Crystal  Space group  Method  Result
Na2TlGaTe4  I-42m, no. 121  r²SCAN+rVV10  volume per atom 29.8 Å³/atom
HfAs2O7  R-3  r2SCAN meta-GGA  volume per atom 17.0 Å³/atom
RbNaCu2Br4  I222  r2SCAN meta-GGA  net magnetic moment μ 0.00 Bohr magnetons per atom
KPb2SbTe4  C2/m, no. 12  r²SCANh  net magnetic moment μ 0.00 Bohr magnetons per atom
CdInGaTe4  I-4, no. 82  r²SCAN+rVV10  volume per atom 33.3 Å³/atom
La3Zn2Sb3O14  R-3m, no. 166  r2SCAN meta-GGA  m_e* 0.39 m_0
KNa2Nb3O9  P3c1, no. 158  DD-r²SCANH with spin-orbit coupling  DD-r2SCANH minimum direct gap minus fundamental gap 0.00 eV
ThSn  Fm-3m, no. 225  r²SCAN+rVV10  D_calc 8.91 g/cm3; cohesion energy 5.54 eV atom⁻¹; D(E_F) 0.279 per eV per atom
K2MgZnP2  Ibam, no. 72  r²SCAN+rVV10  theoretical Kane parameter E_p for the transition across the lowest direct bandgap 0.00 eV; theoretical optical absorption edge minus bandgap 0.47 eV
Ba2Be3N3Cl  P321, no. 150  r²SCAN+rVV10  D_calc 3.65 g/cm3; energy relative to the most stable decomposition products 275 meV per atom; cohesion energy 4.76 eV atom⁻¹
KBe(CO3)F  P3, no. 143  r2SCAN meta-GGA  formation enthalpy -2.36 eV atom⁻¹
Ca3MgSi2  Pmn21  r²SCAN+rVV10  conduction-band density of states effective mass 0.58 m_0; electron effective mass in the lightest direction 0.19 m_0; m*_e along the heaviest axis 1.09 m_0; splitting between the lowest and next conduction bands at the conduction band minimum 0.33 eV; density of states effective mass of holes m_dh 0.63 m_0; lowest hole effective mass in any crystal direction 0.20 m_0